Computed values

crystal, symmetry, case, theory, calculated band gap [eV]
Cu2Pd3Ge, Cmmm, -1% [010] uniaxial strain, HSE06, 0.0
MnP-type NiGe, -, biaxially strained by -0.8% in the (010) plane, GGA-PBEsol, 0.0
Cd2LaCa, Fm-3m, in the CaLaRh2 lattice, mBEEF, 0.0
YSc4AlN6, Pmmm, -, vdW-DF3-opt2, 0.1